Computed values

formula & space group & theory & result \\
\hline
BaSr2GeBr2 & P-3m1, trigonal & r2SCAN+rVV10 with independent particles and HSE06's gap & electronic contribution to the relative permittivity at the independent-particle level 8.63; polarization-dependent absorption edge shift 0.19 eV; photovoltaic efficiency limit for an absorber thickness of 30 nm 12.7 %; absorption coefficient at 589 nm 24.05 per μm \\
Zr2Ge2SbTe & P4mm, tetragonal & GGA-PBEsol & ρ_el-ph (T = 300 K, lowest-resistivity direction) 20.87 micro-ohm cm; ratio of the resistivity along the least conductive direction to that along the most conductive 5.90; electron-phonon resistivity at 77 K in the Ziman approximation 4.42 micro-ohm cm; phonon-limited (1/ρ)(dρ/dT) at room temperature 0.36 % per K; electron mean free time in the Drude model at room temperature 14.1 fs; plasma frequency (PBEsol) 3.46 eV \\